Q: What does r2SCAN+rVV10 shifted to the HSE06 gap give for Tl4Tb3TmS8 in R-3m (remark: 4f levels left out)?
A: The calculated onset above band gap is 1.22 eV, the onset of direct absorption at 10 per μm is 3.72 eV, the direct absorption at 589 nm is 0.00 per μm and the efficiency of an ideal solar cell 0.5 μm thick by direct absorption is 1.7 %.